DFT results

| crystal | system | functional | remark | result |
|---|---|---|---|---|
| otherwise H-passivated (110) surface of Si | band of the antisymmetric Si-Cl stretch of Cl bonded to Si (one mode per cell) at the reacting site after the step SiHCl3(g) → SiHCl2* + Cl* (at two bonded surface atoms (bare Si and bare Si)), 1.3 nm² surface cell | PBEsol | the product may have lower forms | average bond length for the stretching mode 2.060 Å |
| a-In–Ga–Zn–O with cation ratio In:Ga:Zn = 1:1:2 | O atom (bonded to 2 In and 1 Ga; 2.79 Å from the defect) at interstitial H (charge -1; as H on metal; nearest metals Ga at 1.6 Å, Ga at 2.4 Å, In at 2.4 Å, Zn at 2.5 Å and Zn at 3.2 Å) | HSE06 on r2SCAN geometries | such values missed their lab check; a learned potential made the glass; usually not the lowest form at this charge | ¹⁷O quadrupole coupling constant (C_Q) 5.37 MHz |
| 4H-carborundum | (V_Si–V_C) defect complex, 4H polytype, charge 0, spin 1, on the hexagonal site of Si and the quasi-cubic site of C, about Cs symmetry, nucleus: Si with 4 C at 1.83 to 1.90 Å, 1.83 Å from the atom with the most spin | PBEsol on HSE06 geometries | the ground state is unsure | Voronoi spin population of the atom 0.019 electrons |
| Ti(NH2)2⁻ formation through loss of neutral NH2 in DEA to gaseous Ti(NH2)3 | - | ωB97M-V//ωB97X-D3(BJ) | not checked against measurements | 0 K thermochemical limit for the reaction 3.65 eV |
| isolated neutral V–Pd atom pair | lowest-lying state found, measured from the free-atom dissociation limit | scalar-relativistic r2SCAN | not checked against measurements | pair interaction energy at an interatomic distance of 0.25 Å 10803.9 eV; pair interaction energy at an interatomic distance of 0.3 Å 7050.5 eV; pair interaction energy at an interatomic distance of 0.35 Å 4727.7 eV; pair interaction energy at an interatomic distance of 0.4 Å 3302.3 eV; pair interaction energy at an interatomic distance of 0.45 Å 2373.4 eV; pair interaction energy at an interatomic distance of 0.5 Å 1749.8 eV |
| I atom loss from gaseous SnCl2I2 to form SnCl2I | - | r2SCAN-D4//ωB97X-D3(BJ) | not checked against measurements | 0 K bond dissociation energy 2.26 eV |
| the gas-phase dissociative ionization e⁻ + MgH(OiPr) → MgH⁺ + OiPr + 2 e⁻ | - | CCSD(T)//ωB97X-D3(BJ) | not checked against measurements | 0 K thermochemical limit for the reaction 11.28 eV |
| Ge-substituted AlN in the rocksalt structure (cation-site occupancy: 18.8% Ge, 6.25% compensating vacancies) | stress-free, Al36Ge9N48 SQS supercell, one configuration | LDA | not checked against measurements | cell parameter a 4.040 Å |